Simulation summary

MnCdTe2 in P-3m1 / PET-OMat-S (machine-learned potential) / G_VRH 10.31 GPa / Young's modulus (Voigt–Reuss–Hill average) 28.85 GPa / elastic stiffness c11 64.95 GPa / elastic stiffness c12 38.62 GPa / elastic stiffness c13 37.61 GPa / elastic stiffness c33 69.47 GPa
Ga4CdMgO8 in F-43m / SevenNet-l3i5 (machine-learned potential) / G_VRH 58.01 GPa / Young's modulus (Voigt–Reuss–Hill average) 155.2 GPa / maximum zone-centre phonon frequency ω_max of the modelled cell 699.7 cm-1 / ΔE_mix vs. Fd-3m MgGa2O4 and Fd-3m CdGa2O4 13.60 meV per atom / ν (Hill average) 0.338 / longitudinal wave velocity of the polycrystalline aggregate 6.481 km s⁻¹
Si3GeSn2 in Imm2 / MACE-MPA-0 (machine-learned potential) / G_VRH 24.90 GPa / Young's modulus (Voigt–Reuss–Hill average) 66.15 GPa / ν (Hill average) 0.328 / H_V (empirical estimate) 3.761 GPa / longitudinal wave velocity of the polycrystalline aggregate 4.752 km s⁻¹ / shear sound speed (polycrystalline) 2.403 km s⁻¹
Pt2LaGeSi in P4/nmm / PET-MAD-S 1.6 (machine-learned potential) / G_VRH 36.67 GPa / Young's modulus (Voigt–Reuss–Hill average) 99.69 GPa / elastic stiffness c11 182.5 GPa / elastic stiffness c12 66.12 GPa / elastic stiffness c13 95.99 GPa / elastic stiffness c33 184.8 GPa
InGaAl2O6 in R3 / SevenNet-l3i5+D3(BJ) (machine-learned potential) / G_VRH 103.7 GPa / Young's modulus (Voigt–Reuss–Hill average) 265.2 GPa / maximum zone-centre phonon frequency ω_max of the modelled cell 698.8 cm-1 / ΔE_mix vs. R3c GaAlO3 and R3c InAlO3 16.11 meV per atom / ν (Hill average) 0.279 / longitudinal wave velocity of the polycrystalline aggregate 7.734 km s⁻¹
AlInAsSb in Pmm2 / PBE+D3(BJ) / G_VRH 27.56 GPa / Young's modulus (Voigt–Reuss–Hill average) 70.67 GPa
Zn2PBr in P3m1 / PET-MAD-S 1.6+D3(BJ) (machine-learned potential) / G_VRH 17.69 GPa / Young's modulus (Voigt–Reuss–Hill average) 46.14 GPa / elastic stiffness c11 101.5 GPa / elastic stiffness c12 42.29 GPa / elastic stiffness c13 11.27 GPa / elastic stiffness c33 52.22 GPa
ZnSiS3 in Cc / MACE-MPA-0 (machine-learned potential) / G_VRH 22.78 GPa / Young's modulus (Voigt–Reuss–Hill average) 57.31 GPa / ν (Hill average) 0.258 / longitudinal wave velocity of the polycrystalline aggregate 4.894 km s⁻¹ / shear sound speed (polycrystalline) 2.797 km s⁻¹ / Debye temperature Θ_D from the average sound velocity 332.1 K